Simulation summary

DFT (r2SCAN) gives neutral v$_{Si}$ (site 13 of 13) in ordered Sn$_{0.1875}$Si$_{0.8125}$ (Cm, no. 8) (48-atom cell) a computed gap between filled and empty levels of 0.000 eV.
HISS predicts that Si$_{Bi}$ in BiAgLi$_{2}$Cl$_{6}$ (R3, no. 146) (1 in 4) has a computed gap between filled and empty levels of 2.356 eV, a net spin moment of the cell of 1 μB and a largest spin moment on one atom of 0.345 μB.
LDA (VWN) predicts that P$_{N}$ (site 4 of 5) in ordered Sc$_{0.25}$In$_{0.25}$Al$_{0.5}$N (R-3m, no. 166) (12.5% P) has a computed gap between filled and empty levels of 0.000 eV.
GAM gives Ga5AlAs2Sb4 (Pmm2) a computed gap between filled and empty levels of 0.032 eV.
DFT (r2SCAN) predicts that a neutral Ga vacancy in Li2TlGaSe4 (I-4) (64-atom cell) has a computed gap between filled and empty levels of 0.442 eV.
r2SCAN-L gives Sn5Ge10Si (P3m1) a computed gap between filled and empty levels of 0.000 eV.
hybrid DFT (HSE06) gives Pd$_{Li}$ in BiLi$_{2}$CsBr$_{6}$ (R-3, no. 148) (1 in 6) a computed gap between filled and empty levels of 2.479 eV, a net spin moment of the cell of 1 μB and a largest spin moment on one atom of 0.721 μB.
DFT (PBEsol) gives Bi substituting for Hf in HfSnS4 (Imma) (1 in 4) a computed gap between filled and empty levels of 0.000 eV.
hybrid DFT (HSE06) gives Pb$_{Au}$ in Au$_{3}$K$_{3}$As$_{2}$ (R-3m, no. 166) (1 in 12) (remark: doubtful: the moment doesn't fit the electron count, so bands are partly filled on this k-mesh) a computed gap between filled and empty levels of 0.000 eV, a net spin moment of the cell of 0.750 μB and a largest spin moment on one atom of 0.133 μB.
DFT (LDA) gives neutral In$_{Sb}$ in ordered In$_{0.5}$Ga$_{0.5}$As$_{0.5}$Sb$_{0.5}$ (I2$_{1}$2$_{1}$2$_{1}$, no. 24) (32-atom cell) a computed gap between filled and empty levels of 0.000 eV.
hybrid DFT (HSE06) predicts that Ge$_{Ga}$ (next to 3 N) in ordered Ga$_{1.5}$Al$_{1.5}$NP$_{2}$ (Pm, no. 6) (1 in 6) has a computed gap between filled and empty levels of 0.000 eV.
hybrid DFT (HSE06) gives a neutral Sr vacancy in BaSrBiAt (R3m) (28-atom cell) (remark: doubtful) a computed gap between filled and empty levels of 0.658 eV.